DFT results

compound & space group & method & bulk modulus [GPa] \\
\hline
trigonal NiGa$_{2}$Se$_{4}$ & P$\bar{3}$m1 & r2SCAN+rVV10 & 40 \\
orthorhombic RuTaO$_{4}$ & Cmmm & r2SCAN meta-GGA & 249 \\
rhombohedral bismuth arsenide & R3m & r2SCAN+D4 & 44 \\
tetragonal W$_{3}$Si$_{4}$ & I4/mmm & r2SCAN meta-GGA & 248 \\